| crystal | space group | system | functional | calculated bandgap [eV] |
|---|---|---|---|---|
| Ga3Ni2RhZr3 | P-62m, No. 189 | (10-10) surface, film thickness 6.0 Å | hybrid DFT (HSE06) | 0.00 |